{"compound": "Ga1 Mg2 N4 P1", "space_group": "Pmn21", "method": "r2SCAN+D3(BJ)", "average volume per atom [Å³ per atom]": 10.9}
{"compound": "ordered In0.25Ga0.75Te0.75Se0.25", "space_group": "P3m1", "system": "biaxially strained by -1.5% in the (0001) plane", "method": "DSH", "calculated smallest valence-to-conduction band gap at the same k-point [eV]": 1.900}
{"compound": "Bi1 Hg1 O1 S1", "space_group": "C2", "method": "r2SCAN", "electron effective mass [m₀]": 0.37}
{"compound": "SrCuBiSe3", "space_group": "P21/m", "method": "PBEsol", "calculated electronic band gap [eV]": 0.64}
{"compound": "Au2 Mo1", "space_group": "C2/c", "method": "r2SCAN+rVV10", "frequency of the lowest Γ-point optical mode (negative values denote imaginary frequencies) [1/cm]": -84.38}
{"compound": "Ag2 Cu2 Te4 Ti1", "space_group": "I-42m", "system": "biaxially strained by -0.75% in the (001) plane", "method": "r2SCAN", "average volume per atom [Å³ per atom]": 26.4}
{"compound": "Pt1 S6 Sn1 Ti1", "space_group": "R3", "system": "biaxially strained by -1.2% in the (0001) plane", "method": "r2SCAN+D3(BJ)", "calculated smallest valence-to-conduction band gap at the same k-point [eV]": 1.158}
{"compound": "ordered ZnIn0.5Ga1.5O4", "space_group": "R-3m", "method": "PBEsol", "second-order elastic constant C33 [GPa]": 319.5, "second-order elastic constant C44 [GPa]": 66.48, "Hill-averaged Poisson ratio": 0.310, "longitudinal wave velocity of the polycrystalline aggregate [km s⁻¹]": 6.574, "transverse elastic wave velocity in the polycrystal [km s⁻¹]": 3.448, "ΘD (elastic) [K]": 517.3}